Computed values

crystal & space group & method & result & lab value \\
\hline
H4BIO4 & P21 & r²SCAN+D4 & density 2.57 g/cm³; energy above competing phases 51 meV/atom & - \\
tetragonal Tl$_3$SeI & I4mm, no. 107 & r²SCAN+rVV10 & density 8.48 g/cm³; cohesive energy 2.70 eV/atom & - \\
monoclinic LuZrO$_3$F & P2$_1$, no. 4 & r²SCAN & density 7.46 g/cm³; energy above competing phases 35 meV/atom; cohesive energy 7.15 eV/atom & - \\
trigonal GeAsSe & P$\bar{3}$m1, no. 164 & r²SCAN+rVV10 & density 5.50 g/cm³; energy above competing phases 49 meV/atom; cohesive energy 3.43 eV/atom; states at Fermi level 0.03 per eV per atom & GeAsSe (Pnna): density = 5.03 g/cm³ (X-ray density, X-ray diffraction) \\
GeSe & Cmcm & r²SCAN+rVV10 & density 5.54 g/cm³; energy above competing phases 79 meV/atom; cohesive energy 3.54 eV/atom & GeSe (Pnma): density = 5.6 g/cm³, cohesive energy = 642 kJ/mol (heats of formation) \\
orthorhombic ZrTi$_2$O & Cmmm, no. 65 & r²SCAN & density 5.69 g/cm³; energy above competing phases -33 meV/atom; cohesive energy 6.03 eV/atom; states at Fermi level 0.57 per eV per atom & - \\
TlSiP & P-3m1 & optB86b-vdW & density 6.47 g/cm³; states at Fermi level 0.258 per eV per atom & - \\
orthorhombic La$_3$PdN & Pnma, no. 62 & r²SCAN & density 7.16 g/cm³; cohesive energy 5.11 eV/atom; states at Fermi level 0.861 per eV per atom & - \\
Li2TlSb & Fm-3m & r²SCAN & density 6.45 g/cm³; energy above competing phases 38 meV/atom; cohesive energy 2.42 eV/atom & - \\
trigonal K$_3$AlAs$_2$O$_6$ & P$\bar{3}$m1, no. 164 & r²SCAN & density 3.63 g/cm³; energy above competing phases 94 meV/atom; cohesive energy 4.38 eV/atom & - \\
LiCoSi4 & I4/mcm & r²SCAN & density 3.91 g/cm³; energy above competing phases 152 meV/atom; cohesive energy 4.28 eV/atom; states at Fermi level 0.11 per eV per atom & - \\
Ba2Cu2I & P-6m2 & r²SCAN+rVV10 & density 5.50 g/cm³; energy above competing phases -36 meV/atom; cohesive energy 3.51 eV/atom; states at Fermi level 0.74 per eV per atom & - \\
hexagonal YPdIn & P$\bar{6}$2m, no. 189 & r²SCAN & density 7.89 g/cm³; energy above competing phases -44 meV/atom; cohesive energy 4.44 eV/atom; states at Fermi level 0.76 per eV per atom & - \\
cubic CdPb$_3$ & Pm$\bar{3}$m, no. 221 & r²SCAN & density 10.43 g/cm³; energy above competing phases 52 meV/atom; cohesive energy 2.33 eV/atom; states at Fermi level 0.44 per eV per atom & - \\
trigonal Sr$_4$Al$_4$Si$_4$H$_3$ & P3m1, no. 156 & PBEsol & density 3.26 g/cm³; states at Fermi level 0.10 per eV per atom & - \\
monoclinic Zn$_2$NCl & P2$_1$, no. 4 & r²SCAN & density 4.42 g/cm³; cohesive energy 2.90 eV/atom & - \\